polar orthorhombic (Pca21) ZrO2 with Sc on 6.25% of the cation sites and Mo on 3.12% of the cation sites, stress-free, one quasi-random Zr29Sc2MoO64 cell, uniform polarization reversal through the tetragonal structure by HSE06 on r²SCAN+rVV10 geometries (remark: not checked against measurements) -> ferroelectric switching energy barrier 29.2 meV per formula unit
polar orthorhombic (Pca21) Hf0.5Zr0.5O2 with Ba on 3.12% of the cation sites and compensating vacancies on 1.56% of the O sites, (001) film at -3% biaxial strain, one quasi-random Zr16Hf15BaO63 cell, uniform polarization reversal with oxygen crossing the cation planes, through Pbcm by DFT (PBEsol) (remark: not checked against measurements) -> ferroelectric switching energy barrier 105.3 meV per formula unit, energy of the switched state relative to the initial state, with the dopant sites unchanged 0.4 meV per formula unit, half of the polarisation reversal 2P_s along the c-axis 61.8 μC/cm2
anion-doped polar o-HfO2 with 3.12% of the anion sites occupied by N and 1.56% of the O sites vacant as charge compensation, (111) film, in-plane strain 0% (biaxial), Hf32O61N2 cell, uniform P → −P path via the tetragonal structure by DFT (PBEsol) (remark: not checked against measurements) -> ferroelectric switching energy barrier 67.2 meV per formula unit, energy of the switched state relative to the initial state, with the dopant sites unchanged 13.5 meV per formula unit, half of the polarisation reversal 2P_s along the c-axis 50.5 μC/cm2
Mg/Hf co-substituted wurtzite AlN with cation-site fractions of 16.7% Mg and 16.7% Hf, (0001) film with εxx = εyy = +2% in the film plane, one Al32Mg8Hf8N48 SQS supercell, all dipoles reversed together via the layered hexagonal structure by DFT-LDA (remark: not checked against measurements) -> ferroelectric switching energy barrier 102.4 meV per formula unit, energy of the switched state relative to the initial state, with the dopant sites unchanged -6.7 meV per formula unit, half of the polarisation reversal 2P_s along the c-axis 101.1 μC/cm2
polar orthorhombic (Pca21) HfO2 with Se on 1.56% of the anion sites, Hf32O63Se cell relaxed to zero stress, spatially uniform P reversal passing through the tetragonal configuration by DFT (PBEsol) (remark: not checked against measurements; the tetragonal structure is no minimum here, so the path may pass by others) -> ferroelectric switching energy barrier 98.5 meV per formula unit, energy of the switched state relative to the initial state, with the dopant sites unchanged 0.0 meV per formula unit, half of the polarisation reversal 2P_s along the c-axis 56.3 μC/cm2
Lu-doped polar orthorhombic HfO2 (Pca2₁) with Lu on 6.25% of cation sites and charge-compensating vacancies on 1.56% of O sites, (001)-oriented film at -2% epitaxial strain, biaxial, one Hf30Lu2O63 special quasirandom structure, uniform switching through the Pbcm phase, oxygen ions passing through the cation planes by HSE06 on r²SCAN+rVV10 geometries (remark: not checked against measurements) -> ferroelectric switching energy barrier 167.2 meV per formula unit
In-doped polar orthorhombic HfO2 (Pca2₁) with In on 6.25% of cation sites and charge-compensating vacancies on 1.56% of O sites, film orientation (001), biaxial strain +2%, one Hf30In2O63 SQS, switching path: uniform, polar ↔ spacer layer swap by DFT-LDA (remark: not checked against measurements) -> ferroelectric switching energy barrier 32.8 meV per formula unit, energy of the switched state relative to the initial state, with the dopant sites unchanged 4.4 meV per formula unit, half of the polarisation reversal 2P_s along the c-axis 47.8 μC/cm2
Be-doped polar orthorhombic Hf0.5Zr0.5O2 (Pca2₁) with Be on 3.12% of cation sites and charge-compensating vacancies on 1.56% of O sites, film orientation (001), biaxial strain 0%, one Zr16Hf15BeO63 SQS, switching path: uniform, via tetragonal by DFT-LDA (remark: not checked against measurements; the tetragonal structure is distorted) -> ferroelectric switching energy barrier 36.4 meV per formula unit, energy of the switched state relative to the initial state, with the dopant sites unchanged 15.0 meV per formula unit, half of the polarisation reversal 2P_s along the c-axis 47.8 μC/cm2
Mg/Si co-substituted wurtzite AlN with cation-site fractions of 8.33% Mg and 8.33% Si, (0001) film with εxx = εyy = +3% in the film plane, one Al40Mg4Si4N48 SQS supercell, all dipoles reversed together via the layered hexagonal structure by DFT (PBEsol) (remark: not checked against measurements) -> ferroelectric switching energy barrier 178.3 meV per formula unit, energy of the switched state relative to the initial state, with the dopant sites unchanged 2.2 meV per formula unit, half of the polarisation reversal 2P_s along the c-axis 119.3 μC/cm2